r2SCAN run on Zr2Ag2GeSiAs2 in P-4m2 finished: quadrupole coupling size (Ge) = 65.6 MHz, highest NQR line (Ge) = 10.9 MHz, field gradient Vzz (Si) = -5.80 ×10²¹ V/m², field gradient's asymmetry (Si) = 0.00, field gradient Vzz (As) = 18.1 ×10²¹ V/m², field gradient's asymmetry (As) = 0.00
r2SCAN run on La2ScRh3Ge4 in P-4m2 finished: quadrupole coupling size (Sc) = 7.19 MHz, highest NQR line (Sc) = 1.54 MHz
r2SCAN run on SrCa4La in P4/mmm finished: quadrupole coupling size (La) = 10.1 MHz, highest NQR line (La) = 2.16 MHz
r2SCAN run on PdSO4 in P42/m finished: quadrupole coupling size (O) = 8.58 MHz, highest NQR line (O) = 2.44 MHz
r²SCAN+rVV10 run on Rb3VTeSe3 in R3m finished: quadrupole coupling size (V) = 1.76 MHz, highest NQR line (V) = 0.377 MHz, field gradient Vzz (Te) = 16.8 ×10²¹ V/m², field gradient's asymmetry (Te) = 0.00, field gradient Vzz (Se) = -4.33 ×10²¹ V/m², field gradient's asymmetry (Se) = 0.96
r2SCAN run on MgZn2Al2 in I4/mmm finished: quadrupole coupling size (Zn) = 18.3 MHz, highest NQR line (Zn) = 5.49 MHz, field gradient Vzz (Al) = 0.03 ×10²¹ V/m²
r2SCAN run on NaSbBr2F4 in P42/m finished: quadrupole coupling size (Sb) = 127 MHz, highest NQR line (Sb) = 38.0 MHz, field gradient Vzz (Br) = 56.3 ×10²¹ V/m², field gradient's asymmetry (Br) = 0.01, quadrupole coupling size (Br) = 420 MHz, highest NQR line (Br) = 210 MHz
r2SCAN run on ScZnGaSi in Pmmm finished: quadrupole coupling size (Zn) = 7.20 MHz, highest NQR line (Zn) = 2.07 MHz, field gradient Vzz (Ga) = 6.21 ×10²¹ V/m², field gradient's asymmetry (Ga) = 0.91, quadrupole coupling size (Ga) = 25.7 MHz, highest NQR line (Ga) = 14.5 MHz
r²SCAN+rVV10 run on K2NpZr2S6 in C2/m finished: quadrupole coupling size (Zr) = 4.48 MHz, highest NQR line (Zr) = 1.32 MHz
r²SCAN+U run on Ba2MnF6 in I4/mmm finished: quadrupole coupling size (Mn) = 24.5 MHz, highest NQR line (Mn) = 7.36 MHz
r2SCAN run on Ca2NiB10 in Pbam finished: quadrupole coupling size (Ni) = 28.3 MHz, highest NQR line (Ni) = 14.3 MHz
r2SCAN run on Pt3GeBi2 in Cmcm finished: quadrupole coupling size (Bi) = 95.6 MHz, highest NQR line (Bi) = 15.0 MHz
r2SCAN run on Hf3NiRhPdAl3 in P-6 finished: quadrupole coupling size (Ni) = 14.5 MHz, highest NQR line (Ni) = 7.25 MHz, field gradient Vzz (Rh) = 17.9 ×10²¹ V/m², field gradient's asymmetry (Rh) = 0.00, field gradient Vzz (Pd) = 15.0 ×10²¹ V/m², field gradient's asymmetry (Pd) = 0.00
r2SCAN run on NbIrGa in P-62m finished: quadrupole coupling size (Ga) = 27.9 MHz, highest NQR line (Ga) = 14.1 MHz
r2SCAN run on Al6Am4O12Te in I-43m finished: quadrupole coupling size (O) = 1.48 MHz, highest NQR line (O) = 0.437 MHz, field gradient Vzz (Te) = 0.00 ×10²¹ V/m²
r2SCAN run on CrNiIr2 in Pmmm finished: quadrupole coupling size (Ni) = 9.71 MHz, highest NQR line (Ni) = 4.89 MHz
r2SCAN run on LiMo2SbO8 in C2/c finished: quadrupole coupling size (Mo) = 5.54 MHz, highest NQR line (Mo) = 1.58 MHz, field gradient Vzz (Sb) = -35.2 ×10²¹ V/m², field gradient's asymmetry (Sb) = 0.33, quadrupole coupling size (Sb) = 462 MHz, highest NQR line (Sb) = 136 MHz
r²SCAN+rVV10 run on C2H8CuMoN2O4 in P21/c finished: quadrupole coupling size (Mo) = 1.80 MHz, highest NQR line (Mo) = 0.490 MHz
r2SCAN run on MgIrAuZn in Pmmm finished: quadrupole coupling size (Zn) = 13.6 MHz, highest NQR line (Zn) = 3.99 MHz
r2SCAN run on MgMnCu4Ga2 in P4/mmm finished: quadrupole coupling size (Mn) = 2.95 MHz, highest NQR line (Mn) = 0.886 MHz, field gradient Vzz (Cu) = 0.84 ×10²¹ V/m², field gradient's asymmetry (Cu) = 0.62, quadrupole coupling size (Cu) = 4.46 MHz, highest NQR line (Cu) = 2.37 MHz
r²SCAN+U run on Cs2CaPuBr6 in Fm-3m finished: quadrupole coupling size (Ca) = 0.045 MHz, highest NQR line (Ca) = 0.010 MHz, field gradient Vzz (Br) = 7.03 ×10²¹ V/m², field gradient's asymmetry (Br) = 0.05, quadrupole coupling size (Br) = 52.5 MHz, highest NQR line (Br) = 26.3 MHz
r2SCAN run on Ca2ScPt7Ge3 in I-4m2 finished: quadrupole coupling size (Sc) = 1.58 MHz, highest NQR line (Sc) = 0.338 MHz
r2SCAN run on BaSrZn5 in Pnma finished: quadrupole coupling size (Sr) = 15.8 MHz, highest NQR line (Sr) = 2.56 MHz
r²SCAN+rVV10 run on InGa2Te4 in P-42m finished: quadrupole coupling size (Ga) = 3.22 MHz, highest NQR line (Ga) = 1.65 MHz, field gradient Vzz (Te) = -26.7 ×10²¹ V/m², field gradient's asymmetry (Te) = 0.50